Calculated properties

Calculations on rhombohedral Mg₄MnO₅ in R3̄m, no. 166 with r2SCAN+U yield a max. atomic moment of 4.21 Bohr magnetons, a volume magnetization μ_0M of 0.00 T and an energy advantage of parallel spin alignment over the best alternative arrangement of -78 meV per magnetic atom. With DFT (PBEsol), we obtain for hexagonal Ti₅Pt₃ in P6₃/mcm, no. 193 a ΔE_f of -0.78 eV per atom.